DFT results

Calculations on monoclinic MgHgTe2 in Cm, monoclinic with DFT (r2SCAN) yield an electron effective mass m* of 0.11 m_e.

Calculations on tetragonal BaSr3Hf4O12 in P4/mmm, tetragonal with MVS yield an electron effective mass m* of 0.49 m_e.

With MVS, we obtain for Li3PTe4 in P-43m an electron effective mass m* of 0.74 m_e.

Calculations on C2HgN2Te2 in P21/c with DFT (LDA) yield an electron effective mass m* of 1.01 m_e.

With DFT-PBEsol, we obtain for tetragonal CsNaHgSe2 in I-4m2, tetragonal an electron effective mass m* of 0.12 m_e.

Calculations on monoclinic Cd2Zn2SeS3 in C2, monoclinic with HISS yield an electron effective mass m* of 0.18 m_e.

Calculations on trigonal K2SnH6 in P-3m1, trigonal with rMS-RPBEl yield an electron effective mass m* of 0.43 m_e.

With LAK, we obtain for YScAlN3 in P3m1 (-2% uniaxial strain along [0001]) an electron effective mass m* of 0.33 m_e.

Calculations on orthorhombic Rb4PdPtH4 in Cmmm, orthorhombic with mBEEF yield an electron effective mass m* of 0.39 m_e.

Calculations on triclinic Cu2GaAlS3Se in P1, triclinic with hybrid DFT (HSE06) yield an electron effective mass m* of 0.21 m_e.

Calculations on PdGa2F6 in Fm-3m with DFT (LDA) yield an electron effective mass m* of 1.09 m_e.

With r2SCAN+D4, we obtain for monoclinic Mg5AsP7 in Cm, monoclinic an electron effective mass m* of 0.27 m_e.

Calculations on monoclinic CsLiCd3O4 in Cm, monoclinic with DFT-PBEsol yield an electron effective mass m* of 0.23 m_e.

With rVV10, we obtain for monoclinic MgBiSbF8 in Cm, monoclinic an electron effective mass m* of 1.57 m_e.

Calculations on tetragonal Ga2SnS in I-42d, tetragonal with r2SCAN+SOC yield an electron effective mass m* of 0.05 m_e.

Calculations on monoclinic MgZn3Ge4O12 in C2, monoclinic with DFT (r2SCAN) yield an electron effective mass m* of 0.31 m_e.

With GLLB-SC, we obtain for CuPN2 in I-42d an electron effective mass m* of 0.39 m_e.

With DFT (r2SCAN), we obtain for RbKAlF5 in Pmmm an electron effective mass m* of 0.64 m_e.

Calculations on tetragonal MgAg2SiSe4 in I-4, tetragonal with WC yield an electron effective mass m* of 0.13 m_e.

Calculations on BaCaPCl in R3m with AM05 yield an electron effective mass m* of 0.51 m_e.

Calculations on trigonal CsNaAsH in P3m1, trigonal with DFT-PBEsol yield an electron effective mass m* of 0.23 m_e.

With DFT (LDA), we obtain for rhombohedral KAuICl in R3m, rhombohedral an electron effective mass m* of 0.52 m_e.

With MGGAC, we obtain for rhombohedral In3GaSe2S2 in R3m, rhombohedral (remark: doubtful) an electron effective mass m* of 0.20 m_e.

Calculations on Sn2Ge2SeS2Te in Pm with r2SCAN+rVV10 yield an electron effective mass m* of 0.55 m_e.